Calculated properties

vanadium-doped SiGe (F-43m) with a dopant concentration of 3.7×10²⁰ atoms/cm³ (1.56% of the silicon replaced), ordered alloy, periodically repeated neutral dopants, lattice constants fixed at the undoped r2SCAN values, no SOC by TASK on r2SCAN geometries (remark: the same calculation in HSE06 missed its lab check) -> optical effective mass of the undoped host at the same hole concentration in the rigid-band approximation 0.273 m_e, unscreened plasma frequency ħω_p (rigid-band model of the undoped host, same hole density) 1.36 eV
tellurium-doped GaP (F-43m) with a dopant concentration of 7.7×10²⁰ atoms/cm³ (3.12% of the phosphorus replaced), non-SOC calculation, ordered array of neutral impurities, host at its undoped r2SCAN lattice constants by TASK on r2SCAN geometries (remark: the same calculation in HSE06 missed its lab check) -> m*_opt (undoped host, rigid bands, same electron concentration) 0.402 m_e, unscreened Drude plasma frequency of the pure host with equivalent rigid-band electron doping 1.63 eV
AlAs (space group F-43m) doped with Ge to 1.4×10²¹ cm⁻³ (6.25% substitution of As), non-SOC calculation, ordered array of neutral impurities, host at its undoped r2SCAN lattice constants by r2SCAN (remark: the same calculation in HSE06 missed its lab check) -> optical effective mass of the undoped host at the same hole concentration in the rigid-band approximation 0.578 m_e, unscreened plasma frequency ħω_p (rigid-band model of the undoped host, same hole density) 1.80 eV
InAlP2 (P-4m2) doped with magnesium to 3.4×10²⁰ cm⁻³ (3.12% of the indium sites), ordered alloy, periodically repeated neutral dopants, lattice constants fixed at the undoped r2SCAN values, no SOC by r2SCAN (remark: the same calculation in HSE06 missed its lab check) -> optical effective mass of the undoped host at the same hole concentration in the rigid-band approximation 0.589 m_e, unscreened plasma frequency ħω_p (rigid-band model of the undoped host, same hole density) 0.893 eV
cerium-doped α-Ga2O3 (R-3c), 3.12% Ga-site substitution, 1.3×10²¹ cm⁻³, non-SOC calculation, ordered array of neutral impurities, host at its undoped r2SCAN lattice constants by r2SCAN (remark: the same calculation in HSE06 missed its lab check; dopant states pin the Fermi level, so the carrier count is an estimate) -> m*_opt (undoped host, rigid bands, same electron concentration) 0.324 m_e, unscreened Drude plasma frequency of the pure host with equivalent rigid-band electron doping 1.10 eV
GaP (space group F-43m) doped with Sn to 1.5×10²¹ cm⁻³ (6.25% substitution of Ga), non-SOC calculation, ordered array of neutral impurities, host at its undoped r2SCAN lattice constants by LAK on r2SCAN geometries (remark: the same calculation in HSE06 missed its lab check; the sampled k-points may miss some valleys) -> electron optical effective mass (undoped host, same electron concentration, jellium background) 0.431 m_e, intraband plasma frequency of the pure host at equal electron doping with a homogeneous neutralizing background 2.22 eV